Cu₅InO₄ (C2/c) by DFT-r2SCAN → formation energy -0.76 eV/atom
Sc₂GaTiO₅ (P6₃/mmc) by r2SCAN+U → formation energy -2.93 eV/atom
MgNiZrO₄ (P2₁/c) by r2SCAN+U → formation energy -2.83 eV/atom
NiFeHfO₅ (P2₁/c) by r2SCAN+U → formation energy -2.23 eV/atom
Sc₂HfN (C2/m) by DFT-r2SCAN → formation energy -0.95 eV/atom
Li₅AsH₂ (Cmmm) by r2SCAN+rVV10 → formation energy -0.59 eV/atom
Au2ZrTiO5 (Cm) by r2SCAN+U → formation energy -2.29 eV/atom
GeAs₂Se₅ (C2) by r2SCAN+rVV10 → formation energy -0.18 eV/atom
Co₂RuSb₄ (I4/mmm) by r2SCAN+rVV10 → formation energy 0.14 eV/atom
YVI₅ (C2/m) by r2SCAN+U+rVV10 → formation energy -1.24 eV/atom
Mg2Cr5C3 (P21/m) by DFT-r2SCAN → formation energy 0.06 eV/atom
Y₂Cu₉O₁₂ (P4₂/mmc) by r2SCAN+U → formation energy -1.40 eV/atom